Calculated properties

[rev-vdW-DF2 with spin-orbit coupling] two-layer HfSSe on HfS2 heterostructure in the AbC AcB stacking, with Se-Hf-S sequence from the bottom in the top layer, registry given bottom first, anions in caps, strained to a shared lattice constant a (remark: not checked against measurements): Γ-point valence band edge referenced to the upper vacuum level = -5.694 eV, layer-projected weight of the valence band maximum (VBM) on layer 1 from the bottom = 0.00 %, layer-projected weight of the valence band maximum (VBM) on layer 2 from the bottom = 100 %, conduction band minimum at M relative to the top vacuum level = -5.264 eV, layer 1 contribution to the CBM (layers counted from the bottom) = 98 %, layer 2 contribution to the CBM (layers counted from the bottom) = 2 %
[a mean-field microkinetic model on RPBE//rev-vdW-DF2 (worse than guessing on published processes)] thermal ALD of TiSi on Si-terminated TiSi(210) (axes b < c < a) from Ti(N(CH3)2)3Cp, then SiH2I2, doses: 10 Pa for 2 s then 100 Pa for 10 s, with 5 s purges (remark: this model missed its lab check; the model has no sink for the precursor's carbon, so any that stays limits growth; some by-products' volatility is assumed; no growth of TiSi; that may be false, as this functional puts deposition too far uphill): net Si growth per cycle at 400 °C = 0.00 atoms/nm², net Ti growth per cycle at 400 °C = 0.00 atoms/nm²